Computed values

| Crystal | Symmetry | Case | Theory | Volume [Å³/atom] |
|---|---|---|---|---|
| orthorhombic Zn3MgNa2K2P4 | Fmm2 | under uniaxial strain of +1% in the [100] direction | PBEsol+U | 20.9 |
| monoclinic AgNi4 | C2/m | - | EAM (force field) | 12.4 |
| trigonal Cu3Mg3S4Te2 | P3m1 | at a pressure of 4 GPa | MS-PBEl | 21.4 |
| Si2CN4 | Aea2 | -2.4% uniaxial strain along [100] | HSE06 | 13.0 |
| trigonal Al2RuTi3N2 | P3m1 | - | r2SCAN | 13.1 |
| monoclinic Co2P2SeS | P2_1 | - | LDA+U | 13.1 |
| CrNb2CN2 | Immm | +1.5% biaxial strain in the (010) plane | PBEsol | 10.3 |
| monoclinic La3SbBiAs | C2/c | at a pressure of 0.5 GPa | PBEsol | 32.1 |
| monoclinic ThAg2K2S4 | C2/m | under uniaxial strain of +1.6% in the [100] direction | SevenNet-0 (machine-learned potential) | 26.0 |
| Sr5Se3STe | Cm | - | r2SCAN | 31.6 |
| tetragonal PbMg2SiSb4 | I-4 | - | optB88-vdW | 33.9 |
| tetragonal AuIrHf4 | P4/mmm | - | HSE06 | 19.7 |